Nb4CN2(100) surface [I-4m2, #119], 4.4 Å film / GGA-PBE (remark: doubtful: it includes the strain energy of another functional's geometry) / surface formation energy: 1.61 J m-2
MoW3S4Se4 [P-6m2, #187], phosphorus replacing selenium (next to 3 Mo), 1 in 12 / PBE+D3(BJ) / lattice parameter along the a axis: 3.210 angstrom / cell parameter along the c axis: 24.66 angstrom / mean dopant–neighbour distance over the 3 closest atoms: 2.406 angstrom / ΔV/V (per-atom volumes): -0.985 %
ZnHgCd2Te4 [I-4, #82], gallium replacing mercury, 1 in 4 / GGA-PBE / ΔE_sub: 0.24 eV
Zr2SiGe [Pmn2_1, #31] / GGA-PBEsol / lattice parameter along the a axis: 3.828 angstrom / b-axis length: 6.987 angstrom / cell parameter along the c axis: 5.320 angstrom / density ρ: 6.609 g/cm^3 / nearest-neighbor distance averaged over all atoms: 2.632 angstrom / minimum interatomic distance: 2.544 angstrom
GeSiCSn [P3m1, #156], neutral native silicon interstitial, 32-atom cell, from the pure elements / DFT-LDA (remark: doubtful) / formation enthalpy: 3.97 eV
CuAl2(11-20) surface [P-3m1, #164], 4.3 Å film / EAM (force field) / surface formation energy: 1.30 J m-2
Mg2SiGeP4 [I-4, #82] / PET-OMat-S (machine-learned potential) / E_form: -0.38 eV per atom
AlGaCu2O4(001) surface [Pnnm, #58], 4.4 Å film / GGA-PBEsol / nearest-neighbor distance averaged over all atoms: 1.816 angstrom / extent of the slab's atomic coordinates along the surface normal: 3.045 angstrom / minimum interatomic distance: 1.758 angstrom
AlInO3 [R32, #155] / GGA-PBEsol / average high-frequency dielectric constant: 4.128
AlGa5N4P2 [P3m1, #156], neutral antisite aluminum on the gallium sublattice (site 4 of 5), 36-atom cell, from the pure elements / MACE-MPA-0 (machine-learned potential) / formation enthalpy: -1.91 eV
Cu2NiCo(110) surface [Pmmm, #47], 8.1 Å film / r²SCAN (remark: doubtful: it includes the strain energy of another functional's geometry) / surface formation energy: 1.77 J m-2
SiC(11-20) surface [R-3m, #166], 13.9 Å film / GGA-PBEsol / surface formation energy: 2.61 J m-2 [measured: SiC (hexagonal, P63mc): mean surface energy = 3 J/m²]
ZnCdSe2(11-20) surface [P3m1, #156], 6.2 Å film / GGA-PBEsol / surface formation energy: 0.32 J m-2
Al2YInN4 [P3m1, #156], neutral vacant indium site, 32-atom cell / DFT-LDA / total magnetic moment per cell: 3 μ_B / maximum atom-resolved spin moment: 0.736 μ_B
Mo2SSe2Te [P2_1/m, #11], neutral vacant tellurium site, 24-atom cell / PBE+D3(BJ) / avg. 1NN radial relaxation around the defect (+ outward, − inward): -0.077 angstrom / largest atomic shift in the host crystal: 0.103 angstrom
Bi2Sb2SeSTe4, two-dimensional (2D) nanosheet / HSE / ionization potential (IP): 5.48 eV